DFT results

Crystal  Case  Theory  Remark  Result
a-Ta3N5  reaction Ta-N + NH3 → Ta-NH2 + H-N of one molecule with one Ta-N bond, at one 2.2 Å bond selected for low transition-state and product energies, attacked Ta coordinated by 6 N, leaving N by 3 Ta, Ta–N–Ta angles of 94° and 172° to the breaking bond  rev-vdW-DF2 on r2SCAN+rVV10 geometries  barely checked against measurements; a learned potential made the glass; other bonds change too; probably about 0.2 eV too low, to judge by coupled cluster on molecules; the search is unsure in glasses with a metal; next to no barrier is left with zero-point energy; the attacked bond doesn't fully break  activation barrier ΔE‡ referenced to the molecule's most stable precursor state at the bond 0.03 eV
hydroxylated α-cristobalite SiO2(101) with 4.9 single silanols per nm²  reaction O-Cu(acac)* + HCOOH → O-Cu(O2CH)* + Hacac (co-reactant's ligand exchange; following O-H* + Cu(acac)2 → O-Cu(acac)* + Hacac; the grafted Cu is bonded to one O of the surface), slab model with a 1.63 nm² lateral cell  ωB97M-V//r2SCAN+rVV10  r2SCAN+rVV10 missed its lab check on barriers; a higher saddle may lie on the way  transition-state energy relative to the adsorbed state 1.09 eV; TS energy vs. separated reactants 0.07 eV; barrier for the back reaction of the adsorbed products 0.29 eV; energetic span δE, max(E_j − E_i) with state j after state i, desorption included 2.09 eV